Simulation summary

* zinc-blende AlSb, Co substitutional on Al (CoAl), q = -1, S = 3/2, without phonon–carrier scattering, n_def = 1×10²⁰ cm⁻³: r²SCAN + T-matrix and Boltzmann transport (remark: this method missed its lab check on dopants that give free carriers; the defect's scattering is probably a little low; leaves out scattering by the defect's spin or reorientation) κ_L (300 K, defect IFC perturbation only) 49.4 W/m-K
* ferroelectric LiNbO3, Ba substitutional on Li (BaLi): DD-RSH-CAM (remark: this method missed its lab check on levels) zero-phonon line energy E_ZPL for capture of a hole by the defect with charge 0 5.21 eV, relaxation energy for hole capture in charge state 0 1.05 eV, average vibrational quantum for hole capture by a center of charge 0 89 meV, Huang–Rhys factor (lower bound) for hole capture in the 0 charge state 11.9, classical energy barrier for hole capture by multiphonon emission at charge 0 4.09 eV, PL band maximum ħω_max for radiative capture of a VBM hole in charge state 0 4.15 eV
* slab of Ge(100)-(2×1) with one OH and one H bonded to every dimer, OH lining one side of the row and H the other, etch step (*Ge)2(*GeH)Ge(OH) + HF(g) + HF(g) → (*Ge)2(*GeH)GeF + HF(g) + H2O(g) (HF replacing OH, with a second HF as the proton's relay), at the Ge coordinated before reaction to one O (1.80 Å) and three Ge (2.44, 2.45, 2.52 Å), the 1.80 Å bond breaking, 1.28 nm² cell: r²SCAN+rVV10 (remark: its k-points omit Γ, so the gap may be too wide) lowest unoccupied orbital energy ε_LUMO of the slab relative to E_vac (post-step, any volatile product removed) -3.94 eV
* gaseous SiH2(thf), name: dihydrido(tetrahydrofuran)silicon: G0W0@ωB97X-D3(BJ)//ωB97X-D3(BJ) (remark: not checked against measurements) E_B of occupied level 12 (numbered from the HOMO, degenerate levels grouped) 20.8 eV, E_B of occupied level 13 (numbered from the HOMO, degenerate levels grouped) 24.8 eV, E_B of occupied level 14 (numbered from the HOMO, degenerate levels grouped) 26.1 eV, E_B of occupied level 15 (numbered from the HOMO, degenerate levels grouped) 33.3 eV
* non-crystalline In-Ga oxide of metal composition In:Ga = 1:2, Ga atom (neighbours O at 1.80, 1.83 and 1.85 Å; H at 1.70 Å; nearest metal Ga at 3.03 Å; 1.7 Å from the defect) at an O vacancy holding one H (charge +1; as H on metal; the missing O was bonded to 1 In and 3 Ga; nearest metals Ga at 1.9 Å, Ga at 1.9 Å, Ga at 2.4 Å, In at 2.7 Å and Ga at 3.2 Å): LAK ΔSCF on r²SCAN geometries (remark: not checked against measurements; a learned potential made the glass; without the cell's charged background, about 0.2 eV higher per unit of positive charge) Ga 2p chemical shift in binding energy, referenced to the average of all Ga sites in the defect-free film -0.04 eV
* zinc-blende ZnS in F-43m, Cr on Zn's site: r²SCAN with HSE06 band edges (remark: such peaks were too low in GaN; this method missed its lab check on levels) E_em (radiative e⁻ capture, initial charge +1) 1.76 eV
* single Pt atom adsorbed on Ir(110): transition-state theory on PBEsol (remark: the same calculation in r2SCAN+rVV10 missed its lab check on barriers) site-to-site jump frequency per path along the second-easiest direction at 25 °C 2.3e-14 s⁻¹, site-to-site jump frequency per path along the second-easiest direction at 100 °C 3.5e-09 s⁻¹, site-to-site jump frequency per path along the second-easiest direction at 250 °C 0.0029 s⁻¹, site-to-site jump frequency per path along the second-easiest direction at 400 °C 5.6 s⁻¹
* aqueous oxidation of the Si-As bond of SiH2(OH)-AsH2 (a cluster model of arsenic-doped silicon) by peracetic acid with HF, 1 mol dm⁻³ preassociated etchant, 3 further water molecules treated explicitly, oxidation in more than one elementary step: PBE0-D3(BJ)/SMD//B3LYP-D4 (remark: this method missed its lab check; the change with temperature is unreliable) log10 of the Eyring rate constant per bond (s⁻¹) at 80 °C and 1 M preassociated etchant 0.7
* Mo–N bond cleavage in MoO2(OH)-NHMoO2OH (a cluster model of the oxidized molybdenum nitride surface) by F⁻ in aqueous solution, extra explicit waters: 3, etchant: 1 M, path: new group binds to the metal first: ωB97M-V/SMD//B3LYP-D4 (remark: this method missed its lab check; the metal has fewer neighbors than in many solids, so may react far more easily than its film; the metal may hold too few waters; ωB97M-V's barriers on metals are below measured ones; forms with a further bridge, which can be much lower, were left out) gas-phase electronic energy component of the Gibbs free energy of activation at 25 °C 22.3 kJ/mol, ΔΔG‡_solv (continuum model, 25 °C) 10.1 kJ/mol, zero-point vibrational energy (ZPVE) contribution to the Gibbs energy of activation at 25 °C -5.7 kJ/mol, thermal contribution to the activation enthalpy (excluding zero-point energy) at 25 °C -1.8 kJ/mol, entropic component of the activation free energy (−TΔS, 25 °C) 2.1 kJ/mol
* hydroxylated α-Al2O3(0001), with 15.3 bridging OH per nm², band of the Al-O stretch of OH bonded to two Al and Hf (mixed with the Hf-O stretch of OH bonded to Hf; one mode per cell) at the reacting site after the step O-HfCl3* + H2O → O-HfCl2(OH)* + HCl (earlier: HfCl4 binds at O-H and loses Cl as HCl), 1.4 nm² cell: rev-vdW-DF2 (remark: such values missed their lab check in r2SCAN+rVV10; the product may have lower forms; less sure, as it couples to atoms that were held) harmonic frequency 636 cm-1
* amorphous multicomponent oxide with In, Ga and Zn cations in a mole ratio of 1:2:1, O atom (bonded to 3 Ga; 3.23 Å from the defect) at interstitial H (charge -1; as a hydroxyl; nearest metals Ga at 2.5 Å, In at 2.7 Å, In at 3.0 Å, Ga at 3.1 Å and Zn at 3.1 Å): DFT (r2SCAN) (remark: not checked against measurements; a learned potential made the glass; it may ionize in a larger cell; metals trap two of the electrons, and in HSE06 such forms are almost never as stable as charge +1; without the cell's charged background, about 0.2 eV higher per unit of positive charge; with the core hole its sign may differ) initial-state contribution to the O 1s binding energy shift from the average over O atoms in the defect-free film 0.27 eV, defect-induced initial-state shift in the O 1s binding energy of the same atom 0.24 eV
* gaseous MgCp(iPr)⁻, doublet, anion of: (cyclopentadienyl)(isopropyl)magnesium: ωB97X-D3(BJ) (remark: the ion is at best metastable) zero-point energy correction 4.758 eV
* NiAl in Pm-3m, kink in the [1-11]-oriented step on the (110) surface, unreconstructed vicinal (10 7 -2) surface, kink spacing 11.6 Å, terrace width 8.5 Å, kink short by 0.5 Al atoms relative to bulk and terraces, Al atom with 13 neighbours within 2.98 Å: DFT (PBEsol) atomic shift from the bulk-truncated position perpendicular to the vicinal plane (positive toward the vacuum) -0.03 Å, mean bond-length relaxation (d − d_bulk)/d_bulk -0.4 %
* amorphous In-Ga-Zn oxide (In:Ga:Zn = 1:1:2), O atom (of those within 4 Å) whose 1s level changes most at an O vacancy (charge 0): r²SCAN with half a core hole (remark: such values missed their lab check; a learned potential made the glass; some sites may ionize in a larger cell; some sites aren't minima in HSE06; some sites include a lasting rearrangement of the glass) O K-edge XAS onset energy averaged over the 3 sites coordinated by 1 In, 1 Ga and 1 Zn (at a cross section of 0.25 Mb, broadened by 1 eV, aligned to the experimental ZnO peak) 531.59 eV, O K-edge XAS onset energy averaged over the 7 sites coordinated by 1 In, 1 Ga and 2 Zn (at a cross section of 0.25 Mb, broadened by 1 eV, aligned to the experimental ZnO peak) 531.83 eV, mean O K-edge absorption threshold energy over the 3 sites coordinated to 1 In and 3 Zn (defined at 0.25 Mb, 1 eV broadening, energy axis calibrated on the measured ZnO peak) 531.68 eV, normalized first moment of the O K-edge absorption spectrum over 528–548 eV (1 eV broadening, calibrated to the measured ZnO peak, 32-site average) 538.72 eV, spectral centre of mass of the O K-edge absorption (528 to 548 eV, 1 eV smearing, calibrated using the measured peak of ZnO, minimum among 32 sites) 538.15 eV, highest O K-edge XAS centroid among 32 sites (528–548 eV window, 1 eV broadening, aligned to the experimental peak of ZnO) 539.39 eV
* CH3OH adsorbed at Ru(0001) with 1.9 nm⁻² of pre-adsorbed chd, 1.59 nm² cell, chd: 1,3-cyclohexadiene: optB88-vdW//rev-vdW-DF2 (remark: the same calculation in rev-vdW-DF2 missed its lab check on clean surfaces) ΔE_ads (negative for stable adsorption) -0.75 eV
* AuAl2 in Fm-3m, dissolved Sc, rich limits set by the pure elements or spontaneous vacancies, ignoring other compounds: PBEsol on r²SCAN geometries (remark: the same calculation in r2SCAN missed its lab check) equilibrium activation energy for diffusion by the Al vacancy mechanism, relative to its most stable site (Au-rich limit) 2.08 eV, activation energy for Al-vacancy-mediated diffusion at equilibrium under Al-rich conditions, referenced to the most stable site 2.76 eV
* MgO in Fm-3m, Sc on Mg's site next to a vacancy of Mg, charge +1, spin 1, about C2v symmetry, nucleus: Mg with 6 O at 2.00 to 2.23 Å, 2.23 Å from the atom with the most spin, mean of 2 alike: r²SCAN on HSE06 geometries (remark: HSE06, which gave the structure, may spread the hole too far) e²qQ/h for ²⁵Mg 3.72 MHz, atomic spin population (Voronoi partitioning) 0.005 electrons
* non-crystalline In-Ga oxide of metal composition In:Ga = 3:1, metal with a share of the trapped electrons at an O vacancy (charge 0): DFT (r2SCAN) (remark: such values missed their lab check, which had only other elements; a learned potential made the glass; most sites may ionize in a larger cell; some sites aren't minima in HSE06; some sites include a lasting rearrangement of the glass) average magnitude of C_Q = e²qQ/h for ¹¹⁵In over the 14 sites with In–O coordination number 5 195 MHz
* amorphous SiO2 with 4.1 OH per nm², band of the bend of OH bonded to Si (mixed with the motion of the slab's own bonds; the 3rd highest in wavenumber of 3 such; one mode per cell) at the reacting site before the step O-H* + SiMe3(NEt2) → O-SiMe2(NEt2)* + CH4, 1.5 nm² cell: r²SCAN+rVV10 (remark: not checked against measurements; one small patch, and a learned potential made the glass; less sure, as it couples to atoms that were held) IR intensity per cell with the field normal to the surface 14 km/mol
* gaseous WO2H(OiPr), name: hydrido(isopropoxo)dioxotungsten: G0W0@ωB97X-D3(BJ)//ωB97X-D3(BJ) (remark: not checked against measurements) E_B of occupied level 19 (numbered from the HOMO, degenerate levels grouped) 28.2 eV, E_B of occupied level 20 (numbered from the HOMO, degenerate levels grouped) 31.5 eV
* amorphous multicomponent oxide with In, Ga and Zn cations in a mole ratio of 1:1:4, Zn atom (neighbours O at 1.94, 2.00 and 2.01 Å; H at 1.57 Å; nearest metal Zn at 2.85 Å; 1.57 Å from the defect) at an O vacancy with one H 3.6 Å away (charge -1; as H on metal; the missing O was bonded to 2 In and 2 Zn; the metals nearest to the vacant site are In at 1.8 Å, In at 2.1 Å, Zn at 2.3 Å, Zn at 2.4 Å and In at 3.5 Å): HSE06 on r²SCAN geometries (remark: such values missed their lab check; a learned potential made the glass; it may ionize in a larger cell; metals trap two of the electrons, and in HSE06 such forms are almost never as stable as charge +1) ⁶⁷Zn NQCC (C_Q) -23.4 MHz, asymmetry η_Q of the quadrupole coupling tensor 0.14
* the reaction SiH3Cl* → SiH3* + Cl* on Si-terminated CoSi2(111) precovered with 0.7 iPr-dad per nm², 1.49 nm² cell, iPr-dad: 1,4-diisopropyl-1,4-diazabutadiene: harmonic transition-state theory on r²SCAN+rVV10//rev-vdW-DF2 (remark: the same calculation in rev-vdW-DF2 missed its lab check on clean surfaces' barriers) log10 k_fwd (s⁻¹) at 200 °C 2.4, log10 k_fwd (s⁻¹) at 300 °C 4.0, log10 k_fwd (s⁻¹) at 400 °C 5.1, 300 °C reverse rate constant per site at unit coverages, log10(k/s⁻¹) -4.3, log10 γ (reaction probability per gas-phase collision with the surface, no blocking by the layer, 300 °C) -7.9
* an O vacancy holding one H in amorphous Ga-Sn oxide (Ga:Sn = 1:1): DD-PBE0 (remark: a learned potential made the glass; not checked against measurements; leaves out levels buried in the valence band; some of its traps are shallow in r2SCAN, and may ionise in a larger cell) inter-site standard deviation of the occupied defect-state Kohn-Sham eigenvalue, charge -1 0.36 eV
* N2(ads) → 2 N(ads) on mixed-terminated (Si/Ti) Ti5Si3(0001): harmonic transition-state theory on RPBE//rev-vdW-DF2 (remark: the program warned about an electronic state) log10 k_fwd (s⁻¹) at 200 °C 5.6, log10 k_fwd (s⁻¹) at 300 °C 6.9, log10 k_fwd (s⁻¹) at 400 °C 7.9, common logarithm of the reaction probability per molecule striking the surface from the gas at 300 °C 0.0
* interstitial H near the interface of Al2O3 on cation-terminated In0.5Ga0.5As(001), 4.3 Å into the In0.5Ga0.5As from interface 1, the upper cation-terminated (001) face of In0.5Ga0.5As against Al2O3, bonded to 1 As at charge +1, bonded to 1 Ga at charge -1: hybrid DFT (HSE06) (remark: one site in one model; a metastable level; this method missed its lab check; includes rebonding) total mass-weighted displacement, 0/-1 11.4 amu^½ Å
* splitting of surface-bound CH3OH into surface-bound CH2OH and H on the rhodium (111) surface already carrying 1.9 ethylcyclopentadienyl ligands per square nanometer, surface cell area 1.57 nm²: rev-vdW-DF2 (remark: not checked against measurements) energy of reaction with all species adsorbed separately -0.04 eV
* ZrB2 in P6/mmm, Si diffusion via vacancies, on the Zr sublattice, in a pair with one Zr vacancy: PBEsol on r²SCAN geometries (remark: not checked against measurements; may not be converged with the cell's size) E_b(solute–vacancy), with E_b > 0 for attraction 0.94 eV
* second reaction intermediate of aqueous-phase cleavage of Si(NH2)3-N(CH3)SiH3, a SiCN cluster model, at the Si-N bond by HF accompanied by H3O⁺, 3 further explicit waters, etchant at 1 mol/L, its parts already together, associative path; at this point: adduct: B3LYP-D4/C-PCM new Si–O bond length 1.662 Å, bond angle between the newly attached and departing groups 116 degrees
* hydroxylated (110) face of rutile SnO2 with 4.7 terminal OH and 4.7 bridging OH per nm², reaction O-H* + InCp → O-In* + CpH (first ligand exchange), 1.29 nm² surface cell: rev-vdW-DF2//r²SCAN+rVV10 (remark: not checked against measurements; sensitive to the slab's thickness) E(separated products) − E(separated reactants) -0.39 eV, E_rxn with the gaseous product still adsorbed, relative to the separated reactants -0.79 eV, desorption energy E_des (gaseous product) 0.40 eV
* gaseous TiH(vinyl)3, name: hydridotrivinyltitanium: binary-encounter-Bethe (BEB) theory on G0W0 levels//ωB97X-D3(BJ) (remark: not checked against measurements) total EI cross section (10 eV) 0.306 Å², total EI cross section (12 eV) 1.92 Å², total EI cross section (15 eV) 4.60 Å², total EI cross section (20 eV) 9.22 Å², total EI cross section (30 eV) 15.6 Å², total EI cross section (50 eV) 20.4 Å²
* baddeleyite (ZrO2), complex formed by a Nb substitutional on Zr and a N substitutional on O (NbZr–NO), charge +1, spin 1/2, on the O site with 3 Zr at a mean 2.09 Å, about C1 symmetry, nucleus: Zr with 6 O at 2.06 to 2.25 Å and 1 N at 2.19 Å, 2.19 Å from the atom with the most spin: PBEsol on HSE06 geometries (remark: hardly checked against measurements for such a metal; this charge is never the stable one; the isotropic part is numerically unsure by about 3 MHz; the isotropic part lacks core polarization) isotropic hyperfine parameter a for zirconium-91 9.26 MHz
* polar orthorhombic (Pca21) HfO2 with Al on 6.25% of the cation sites and Nb on 6.25% of the cation sites, (001) thin film, in-plane biaxial strain 0%, one Hf28Al2Nb2O64 quasirandom supercell, homogeneous ferroelectric switching with the path passing through the tetragonal polymorph: DFT-LDA (remark: the same calculation in r2SCAN+rVV10 missed its lab check; the tetragonal structure is distorted; real films switch at far lower fields) intrinsic coercive field for forward switching, from the steepest slope of the energy path 14.9 MV/cm, ideal coercive field from the steepest point of the switching energy profile, backward 15.6 MV/cm